Simulation summary

| compound | case | method | remark | result |
|---|---|---|---|---|
| amorphous In-Ga-Zn oxide (In:Ga:Zn = 2:1:2) | In atom (bonded to 6 O; 2.62 Å from the defect) at an O vacancy holding one H (charge +1; as H on metal; the missing O was bonded to 2 In and 2 Zn; nearest metals Zn at 1.8 Å, Zn at 1.9 Å, In at 2.2 Å, In at 2.6 Å and Ga at 3.4 Å) | LAK on r2SCAN geometries | such values missed their lab check, which had only other elements; a learned potential made the glass | ¹¹⁵In C_Q 216 MHz |
| a-InZnO (In:Zn = 5:1) | In atom (bonded to 6 O; 2.63 Å from the defect) at interstitial H (charge +1; as a hydroxyl; nearest metals In at 2.6 Å, In at 2.7 Å, In at 2.7 Å, In at 2.8 Å and In at 3.0 Å) | LAK on r2SCAN geometries | such values missed their lab check, which had only other elements; a learned potential made the glass | ¹¹⁵In C_Q -74 MHz |
| amorphous indium gallium zinc oxide with an atomic ratio of In:Ga:Zn = 4:2:3 | In atom (bonded to 6 O; 3.00 Å from the defect) at interstitial H (charge -1; as a hydroxyl; nearest metals In at 2.3 Å, Zn at 2.5 Å, In at 2.6 Å, Zn at 2.8 Å and In at 2.9 Å) | r2SCAN | such values missed their lab check, which had only other elements; a learned potential made the glass; metals trap two of the electrons, and in HSE06 such forms are almost never as stable as charge +1; includes a lasting rearrangement of the glass; the sign means little, as η is near 1 | ¹¹⁵In C_Q 166 MHz; EFG asymmetry parameter η 0.96 |
| amorphous indium gallium zinc oxide with an atomic ratio of In:Ga:Zn = 2:1:1 | In atom (bonded to 5 O; 2.75 Å from the defect) at interstitial H (charge +1; as a hydroxyl; nearest metals Zn at 2.4 Å, Ga at 2.5 Å, In at 2.6 Å, In at 2.7 Å and In at 2.7 Å) | HSE06 on r2SCAN geometries | such values missed their lab check, which had only other elements; a learned potential made the glass | ¹¹⁵In C_Q -244 MHz |
| a-InGaO (In:Ga = 1:2) | In atom (bonded to 5 O at 2.10 to 2.20 Å), quenched, defect-free, sample ID 1 | LAK on r2SCAN geometries | such values missed their lab check, which had only other elements; a learned potential made the glass | ¹¹⁵In C_Q 146 MHz |
| amorphous InGaZnO4 quenched at 3 K/ps | In atom (bonded to 6 O; 2.58 Å from the defect) at interstitial H (charge +1; as a hydroxyl; nearest metals In at 2.6 Å, Zn at 2.6 Å, In at 2.6 Å, Ga at 2.7 Å and Zn at 2.9 Å) | r2SCAN | such values missed their lab check, which had only other elements; a learned potential made the glass; includes a lasting rearrangement of the glass | ¹¹⁵In C_Q 221 MHz; EFG asymmetry parameter η 0.84 |
| amorphous In-Zn oxide (In:Zn = 1:1) | In atom (bonded to 5 O at 2.03 to 2.21 Å), defect-free, quenched sample 3 | r2SCAN with semicore states | such values missed their lab check, which had only other elements; a learned potential made the glass | ¹¹⁵In C_Q -127 MHz |
| amorphous In-Ga-Zn oxide (In:Ga:Zn = 10:1:1) | In atom (bonded to 5 O at 2.08 to 2.22 Å), defect-free, quenched sample 3 | HSE06 on r2SCAN geometries | such values missed their lab check, which had only other elements; a learned potential made the glass | ¹¹⁵In C_Q 135 MHz |
| amorphous indium gallium zinc oxide with an atomic ratio of In:Ga:Zn = 1:1:2 | In atom (bonded to 4 O; 3.42 Å from the defect) at interstitial H (charge +1; as a hydroxyl; nearest metals Ga at 2.4 Å, Zn at 2.5 Å, Zn at 2.6 Å, Zn at 2.8 Å and Ga at 2.9 Å) | HSE06 on r2SCAN geometries | such values missed their lab check, which had only other elements; a learned potential made the glass | ¹¹⁵In C_Q 140 MHz |
| amorphous indium gallium zinc oxide with an atomic ratio of In:Ga:Zn = 2:1:3 | In atom (bonded to 6 O; 3.82 Å from the defect) at an O vacancy holding two H (charge +2; as one H on metal and a hydroxyl; the missing O was bonded to 1 In and 2 Zn; nearest metals Zn at 1.9 Å, In at 2.2 Å, Zn at 2.4 Å, In at 3.1 Å and Zn at 3.6 Å) | r2SCAN | such values missed their lab check, which had only other elements; a learned potential made the glass | ¹¹⁵In C_Q -75 MHz; EFG asymmetry parameter η 0.50 |
| amorphous indium gallium zinc oxide with an atomic ratio of In:Ga:Zn = 5:1:3 | In atom (bonded to 5 O and 1 H; to 6 O without the defect; 1.98 Å from the defect) at an O vacancy holding one H (charge -1; as H on metal; the missing O was bonded to 2 In, 1 Ga and 1 Zn; nearest metals Ga at 2.0 Å, In at 2.2 Å, In at 2.2 Å, Zn at 2.3 Å and In at 3.4 Å) | HSE06 on r2SCAN geometries | such values missed their lab check, which had only other elements; a learned potential made the glass; it may ionize in a larger cell; metals trap two of the electrons, and in HSE06 such forms are almost never as stable as charge +1 | ¹¹⁵In C_Q 224 MHz |
| amorphous indium gallium zinc oxide with an atomic ratio of In:Ga:Zn = 1:4:1 | In atom (neighbours O at 2.01, 2.11, 2.11, 2.14 and 2.24 Å; nearest metal Zn at 3.17 Å; 2.41 Å from the defect) at interstitial H (charge +1; as a hydroxyl; nearest metals In at 2.4 Å, Ga at 2.5 Å, Ga at 2.6 Å, Ga at 2.8 Å and Ga at 3.0 Å) | r2SCAN | such values missed their lab check, which had only other elements; a learned potential made the glass | ¹¹⁵In C_Q -128 MHz; EFG asymmetry parameter η 0.15 |
| amorphous In-Ga oxide (In:Ga = 3:1) | In atom (bonded to 6 O at 2.07 to 2.41 Å), defect-free, quenched sample 4 | r2SCAN with semicore states | such values missed their lab check, which had only other elements; a learned potential made the glass | ¹¹⁵In C_Q -177 MHz |
| amorphous indium gallium zinc oxide with an atomic ratio of In:Ga:Zn = 1:3:2 | In atom (with a share of the trapped electrons; neighbours O at 2.13, 2.17 and 2.17 Å; nearest metal Ga at 2.63 Å; 3.52 Å from the defect) at interstitial H (charge -1; as a hydroxyl; nearest metals Zn at 2.6 Å, Ga at 2.6 Å, Ga at 2.7 Å, In at 3.3 Å and In at 3.3 Å) | HSE06 on r2SCAN geometries | such values missed their lab check, which had only other elements; a learned potential made the glass; metals trap two of the electrons, and in HSE06 such forms are almost never as stable as charge +1 | ¹¹⁵In C_Q -362 MHz; EFG asymmetry parameter η 0.74 |
| a-InGaO (In:Ga = 1:1) | In atom (bonded to 5 O; 2.57 Å from the defect) at interstitial H (charge -1; as a hydroxyl; nearest metals Ga at 2.5 Å, In at 2.6 Å, Ga at 2.8 Å, In at 3.2 Å and In at 3.3 Å) | HSE06 on r2SCAN geometries | such values missed their lab check, which had only other elements; a learned potential made the glass; metals trap two of the electrons, and in HSE06 such forms are almost never as stable as charge +1 | ¹¹⁵In C_Q -153 MHz |
| amorphous indium gallium zinc oxide with an atomic ratio of In:Ga:Zn = 3:1:2 | In atom (bonded to 6 O; 3.94 Å from the defect) at interstitial H (charge -1; as a hydroxyl; nearest metals Zn at 2.3 Å, Ga at 2.4 Å, Zn at 2.7 Å, In at 2.8 Å and Ga at 2.8 Å) | r2SCAN | such values missed their lab check, which had only other elements; a learned potential made the glass; it may ionize in a larger cell; metals trap two of the electrons, and in HSE06 such forms are almost never as stable as charge +1; includes a lasting rearrangement of the glass | ¹¹⁵In C_Q -190 MHz; EFG asymmetry parameter η 0.85 |